Simulation summary

- hydrolysis of the Si–O bond of Si(OH)3-OH in aqueous solution, in neat water with 6 additional explicit waters, associative route: ωB97M-V/C-PCM//B3LYP-D4 (remark: this method missed its lab check; the change with temperature is unreliable) log10(k_Eyring/s⁻¹) per bond at 80 °C in pure water -1.7, log10(k_Eyring/s⁻¹) per bond at 160 °C in pure water -1.0
- gaseous SiH(OSiH3), name: hydrido(siloxo)silicon: G0W0@ωB97X-D3(BJ)//ωB97X-D3(BJ) electron binding energy of occupied level 1, numbered downward from the highest with degenerate levels taken together 9.2 eV, electron binding energy of occupied level 2, numbered downward from the highest with degenerate levels taken together 12.2 eV, electron binding energy of occupied level 3, numbered downward from the highest with degenerate levels taken together 12.2 eV, electron binding energy of occupied level 4, numbered downward from the highest with degenerate levels taken together 13.6 eV, electron binding energy of occupied level 5, numbered downward from the highest with degenerate levels taken together 14.3 eV, electron binding energy of occupied level 6, numbered downward from the highest with degenerate levels taken together 14.9 eV